First-principles data

formula, symmetry, theory, result
tetragonal Al3Pd12Ta, "P4/mmm, #123", r²SCAN, average volume per atom 14.7 Å^3/atom
monoclinic In2MoO10Te2, "P2_1/c, #14", r²SCAN+rVV10, Vzz at the Mo nucleus -8.69 ×10²¹ V/m²; electric field gradient asymmetry η at the molybdenum nucleus 0.27; size of the Mo NMR quadrupolar coupling CQ 4.62 MHz; highest pure quadrupole resonance frequency of molybdenum 1.37 MHz